DFT results

SrNi3Mn4O12 (Im-3) was studied in PBE+U, where its lattice parameter a equals 7.402 Å.
CrFeCoNi (Pmm2) was studied in r2SCAN (remark: doubtful), where its mean density of states in a window of roughly ±0.2 eV centred on EF equals 0.776 states/eV per atom, its mean Fermi velocity ⟨vF⟩ equals 3.070 10⁵ m/s, its spin polarisation near the Fermi level equals -24.70 % and its highest spin magnetic moment among all atomic sites equals 2.730 μB.